First-principles data

DFT (PBE) predicts that a freestanding sheet of GeSSe (remark: doubtful) has a VBM depth below vacuum of 6.06 eV.
r2SCAN meta-GGA gives MgCdSSe (No. 156) ((101̄0) plane strained biaxially by -2.4%, remaining dimensions unchanged) a computed band gap of 2.07 eV.